First-principles data

Task: estimate the r2SCAN+rVV10 result for Cl6MnSnTl2(11-20) surface [R-3] (11.1 Å thick film) (remark: not the ground state; doubtful: it includes the strain energy of another functional's geometry).
Answer: surface energy γ 0.21 J m⁻²

Task: estimate the HSE06 result for Re substituting for Al (site 2 of 2) in D022 VAl3 [I4/mmm] (1 in 27).
Answer: mean density of states in a window of roughly ±0.4 eV centred on EF 0.293 states/eV per atom